{"compound": "one Ir adatom at the triangular-microfaceted B step of the Pd(111) surface", "method": "GGA-PBEsol", "remark": "the same calculation in r2SCAN+rVV10 missed its lab check on metal adatoms; the program warned about an electronic state; one such structure, met by chance", "adsorption energy from the free atom, once it has entered or rearranged the surface [eV]": -7.195}
{"compound": "isolated Co adatom on Al(111) with 25% Zr in the top layer", "method": "r²SCAN+rVV10", "remark": "this method missed its lab check on metal adatoms; functionals disagree on its spin; the added element's arrangement is assumed; one such structure, met by chance", "adsorption energy from the free atom, once it has entered or rearranged the surface [eV]": -4.959}
{"compound": "Co/Ti(0001) (single adatom, 3% biaxial tensile strain)", "method": "GGA-PBEsol", "remark": "the same calculation in r2SCAN+rVV10 missed its lab check on metal adatoms; functionals disagree on its spin; one such structure, met by chance", "adsorption energy from the free atom, once it has entered or rearranged the surface [eV]": -6.218}
{"compound": "single tungsten adatom on the (0001) surface of ruthenium with quarter-monolayer oxygen coverage", "method": "r²SCAN+rVV10", "remark": "this method missed its lab check on metal adatoms; the slab's magnetism may be an artefact; the added element's arrangement is assumed; one such structure, met by chance", "adsorption energy from the free atom, once it has entered or rearranged the surface [eV]": -8.039}